AlBi2O6Sc in No. 146 / GGA-PBE / electron effective mass m*: 0.99 mₑ
ordered ZnTe0.25S0.25Se0.5 in No. 156, -1% biaxial strain in the (0001) plane / r²SCAN / electron effective mass m*: 0.15 mₑ